transition-state theory on r²SCAN+rVV10 run on a-Si3N4 with 4.3 NH2/nm² and 4.3 NH/nm², reaction N-H* + Mo(MeCp)(CO)2(NO) → N-Mo(CO)2(NO)* + MeCpH (Mo(MeCp)(CO)2(NO) = dicarbonyl(methylcyclopentadienyl)(nitrosyl)molybdenum) at a full inhibitor layer of acetylacetone (enol) (bound by Hacac + NH2* → C5H7O2* + NH3; 3.4 per nm²), less one molecule per cell,, cell footprint 1.16 nm², gas pressure set to 10 Pa (remark: not checked against measurements; an unconfirmed saddle; its edge-sharing tetrahedra may be unusually reactive; one patch of a glass that a learned potential made; the separated products may be too high; the slab has a lower form; with estimated vibrations) finished: log10 of the net rate per site in s⁻¹, ignoring competing reactions (150 °C) = -21.6, log10 of the net rate per site in s⁻¹, ignoring competing reactions (250 °C) = -17.9, log10 of the net rate per site in s⁻¹, ignoring competing reactions (350 °C) = -15.4
r2SCAN run on CoSi2 in Fm-3m, freestanding (111) thin film (t = 3.99 nm), 39 atomic planes, both surfaces ending in Si 0.77 Å above the adjacent Co plane as cut, current in the [10-1] direction at 300 K, from atomic-sphere projections finished: share of the ballistic conductance (layer 19 from the top, Si) = 0.8 %, share of the ballistic conductance (layer 20 from the top, Co) = 5.7 %
B3LYP-D4/C-PCM with no outer waters run on monocation [VO2(H3PO4)(H2O)3]⁺ in water solution, distorted octahedral, singlet, ligand bound by 1 phosphoryl O, protonated at phosphoryl O ×3; ligand, in any protonation state: phosphate finished: highest harmonic wavenumber = 3821 cm-1
rev-vdW-DF2//PBE0-D3(BJ) run on the gas-phase reaction WO2F2 → WO2F + F finished: reaction enthalpy at 298 K = 613.0 kJ/mol
r²SCAN-D4//PBE0-D3(BJ) run on gas-phase reaction ZrCl3(O2CH) → ZrCl3 + O2CH (remark: not checked against measurements) finished: bond dissociation enthalpy at 298 K = 473.4 kJ/mol
rev-vdW-DF2 run on C5H5 adsorbed on the Al/Ir-terminated IrAl(110) surface, lateral cell area: 1.02 nm² (remark: not checked against measurements) finished: mean formation energy per adsorbate (1.0 per nm², against CH4(g) and H2(g)) = 4.71 eV, mean formation energy per adsorbate (2.0 per nm², against CH4(g) and H2(g)) = 4.65 eV, mean formation energy per adsorbate (3.9 per nm², against CH4(g) and H2(g)) = 5.04 eV
DD-RSH-CAM run on Al2MgO4 spinel, point defect Mo_{Mg} (remark: less sure for a partly filled d or f shell; the host's gap may be too wide) finished: transition level above valence band (+4/+3) = 2.27 eV, transition level below conduction band (+4/+3) = 6.97 eV, transition level above valence band (+3/+2) = 2.63 eV, transition level below conduction band (+3/+2) = 6.60 eV, transition level above valence band (+2/+1) = 5.16 eV, transition level below conduction band (+2/+1) = 4.07 eV
r²SCAN+rVV10 run on gaseous butanal, O atom (bonded to C), isolated, in vacuum finished: bond length O-C = 1.20 Å